With DFT (PBEsol), we obtain for Ca3SbCl3 (Pm-3m) an energy of formation of -1.9 eV per atom.